Within LAK on r2SCAN geometries, an O atom (bonded to 1 In, 1 Ga and 1 Zn; 2.49 Å from the defect) at an O vacancy (charge +2; the missing O was bonded to 1 In, 1 Ga and 2 Zn; nearest metals Zn at 2.2 Å, In at 2.5 Å, Ga at 2.7 Å, Zn at 3.0 Å and In at 3.5 Å) in amorphous phase of InGaZnO4 (3 K/ps quench) (remark: such values missed their lab check; a learned potential made the glass; includes a lasting rearrangement of the glass) is found to have a ¹⁷O quadrupolar coupling constant C_Q of 5.03 MHz. An O atom (bonded to 2 In, 1 Ga and 1 Zn at 1.91 to 2.25 Å) in a-In–Ga–Zn–O with cation ratio In:Ga:Zn = 1:3:2 (quenched structure 5, no defects) was studied in r²SCAN (remark: such values missed their lab check; a learned potential made the glass), where its ¹⁷O quadrupolar coupling constant C_Q equals -2.81 MHz and its asymmetry η_Q of the quadrupole coupling tensor equals 0.77.